* beta-Ga2O3, O_{i}–O_{i} center, charge -1, spin 1/2, about Ci symmetry, nucleus: O with 4 Ga at 1.98 to 2.13 Å, 2.34 Å from the atom with the most spin, mean of 2 alike: PBEsol on HSE06 geometries (remark: this charge is never the stable one) isotropic part of the ¹⁷O hyperfine tensor -15.7 MHz, anisotropic ¹⁷O hyperfine coupling constant b (A∥ = a + 2b) -8.44 MHz, eQV_zz/h at the ¹⁷O nucleus -1.18 MHz, Voronoi atomic spin population ρ 0.049 electrons
* InGaZnO4 [P2/m, #10], V_{Zn}–Hf_{In} center, Ga and Zn ordered in rows, charge 0, spin 1/2, on the In site with 6 O at a mean 2.19 Å, about C1 symmetry, nucleus: O with 1 Ga at 1.89 Å and 1 Zn at 1.99 Å, with the most spin: DD-PBE0 on HSE06 geometries (remark: this charge is never the stable one) isotropic part of the ¹⁷O hyperfine tensor -46.6 MHz, anisotropic ¹⁷O hyperfine coupling constant b (A∥ = a + 2b) -128 MHz, eQV_zz/h at the ¹⁷O nucleus -13.9 MHz, Voronoi atomic spin population ρ 0.859 electrons
* low quartz (SiO2), Cu_{i}–C_{Si} center, charge +2, spin 1/2, about C1 symmetry, nucleus: O with 1 Si at 1.61 Å and 1 Cu at 1.80 Å, 1.8 Å from the atom with the most spin: PBEsol on HSE06 geometries isotropic part of the ¹⁷O hyperfine tensor -4.82 MHz, anisotropic ¹⁷O hyperfine coupling constant b (A∥ = a + 2b) -28.6 MHz, Voronoi atomic spin population ρ 0.178 electrons
* bixbyite In2O3, V_{In}–Ga_{In} center, charge 0, spin 1/2, on the In site with 6 O at a mean 2.19 Å and the In site with 6 O at a mean 2.19 Å, about C1 symmetry, nucleus: O with 1 O at 1.31 Å and 2 In at 2.44 to 2.47 Å, 1.31 Å from the atom with the most spin: r2SCAN on HSE06 geometries (remark: in a test radical the isotropic part was over 25% off the all-electron value) isotropic part of the ¹⁷O hyperfine tensor -68.9 MHz, anisotropic ¹⁷O hyperfine coupling constant b (A∥ = a + 2b) -79.4 MHz
* Si2N2O [Cmc21], vacancy of O, charge +1, spin 1/2, about Cs symmetry, nucleus: O with 2 Si at 1.62 to 1.63 Å, 3.68 Å from the atom with the most spin, mean of 2 alike: HSE06 (remark: this charge is never the stable one) isotropic part of the ¹⁷O hyperfine tensor -3.03 MHz, anisotropic ¹⁷O hyperfine coupling constant b (A∥ = a + 2b) -0.40 MHz, eQV_zz/h at the ¹⁷O nucleus -5.40 MHz, ηQ 0.07, Voronoi atomic spin population ρ 0.002 electrons, net p-electron spin within the atom's projector augmented-wave sphere 0.002 electrons
* wurtzite ZnO [P63mc, #186], V_{Zn}–N_{O} center, charge +1, spin 1, about C1 symmetry, nucleus: O with 4 Zn at 1.93 to 1.99 Å, 3.38 Å from the atom with the most spin: DD-PBE0 on HSE06 geometries isotropic part of the ¹⁷O hyperfine tensor -3.26 MHz, anisotropic ¹⁷O hyperfine coupling constant b (A∥ = a + 2b) -1.24 MHz, eQV_zz/h at the ¹⁷O nucleus -0.68 MHz, Voronoi atomic spin population ρ 0.013 electrons
* alpha-Al2O3 [R-3c], Zr on Al's site, charge -1, spin 1, about C3 symmetry, nucleus: O with 3 Al at 1.78 to 1.91 Å and 1 Zr at 2.12 Å, 2.12 Å from the atom with the most spin, mean of 3 alike: PBEsol on HSE06 geometries isotropic part of the ¹⁷O hyperfine tensor 1.69 MHz, anisotropic ¹⁷O hyperfine coupling constant b (A∥ = a + 2b) 2.07 MHz, eQV_zz/h at the ¹⁷O nucleus 2.23 MHz, Voronoi atomic spin population ρ 0.102 electrons
* monoclinic HfO2, H_{i}–Al_{Hf} center, charge -1, spin 1/2, about C1 symmetry, nucleus: O with 4 Hf at 2.12 to 2.28 Å, 2.16 Å from the atom with the most spin: r2SCAN on HSE06 geometries (remark: this charge is never the stable one; in a test radical the isotropic part was over 25% off the all-electron value) isotropic part of the ¹⁷O hyperfine tensor -8.55 MHz, anisotropic ¹⁷O hyperfine coupling constant b (A∥ = a + 2b) -6.51 MHz
* rutile TiO2 [P42/mnm], Cu on Ti's site, charge +2, spin 5/2, about C1 symmetry, nucleus: O with 2 Ti at 1.89 to 1.99 Å and 1 Cu at 1.96 Å, 1.96 Å from the atom with the most spin, mean of 2 alike: DD-PBE0 on HSE06 geometries (remark: a lower, rearranged state exists) isotropic part of the ¹⁷O hyperfine tensor -14.6 MHz, anisotropic ¹⁷O hyperfine coupling constant b (A∥ = a + 2b) -4.69 MHz, eQV_zz/h at the ¹⁷O nucleus -4.60 MHz, Voronoi atomic spin population ρ 0.172 electrons
* HfSiO4 [I41/amd, #141], V_{O}–V_{O} center, charge +1, spin 1/2, about C2v symmetry, nucleus: O with 1 Si at 1.66 Å and 2 Hf at 2.13 to 2.28 Å, 1.66 Å from the atom with the most spin, mean of 2 alike: HSE06 isotropic part of the ¹⁷O hyperfine tensor -3.04 MHz, anisotropic ¹⁷O hyperfine coupling constant b (A∥ = a + 2b) -5.28 MHz, eQV_zz/h at the ¹⁷O nucleus -2.77 MHz, ηQ 0.46, Voronoi atomic spin population ρ 0.032 electrons, l = 0 projected spin population in the atom's PAW sphere 0.001 electrons
* monoclinic ZrO2, V_{Zr} center, charge -3, spin 1/2, about C1 symmetry, nucleus: O with 4 Zr at 2.18 to 2.30 Å and 1 O at 2.20 Å, 2.2 Å from the atom with the most spin: DD-PBE0 on HSE06 geometries (remark: this charge is never the stable one) isotropic part of the ¹⁷O hyperfine tensor -55.4 MHz, anisotropic ¹⁷O hyperfine coupling constant b (A∥ = a + 2b) -34.7 MHz, eQV_zz/h at the ¹⁷O nucleus -3.09 MHz, Voronoi atomic spin population ρ 0.208 electrons
* 3C-SiC, V_{Si}–O_{C} center, 3C polytype, charge +1, spin 3/2, about C3v symmetry, nucleus: O with 3 Si at 1.84 to 1.85 Å, part of the defect, 3.5 Å from the atom with the most spin: HSE06 (remark: a state with opposed spins is lower; not HSE06's ground state) isotropic part of the ¹⁷O hyperfine tensor -2.08 MHz, anisotropic ¹⁷O hyperfine coupling constant b (A∥ = a + 2b) -0.71 MHz, eQV_zz/h at the ¹⁷O nucleus 6.55 MHz, ηQ 0.00, Voronoi atomic spin population ρ 0.023 electrons, l = 0 projected spin population in the atom's PAW sphere 0.001 electrons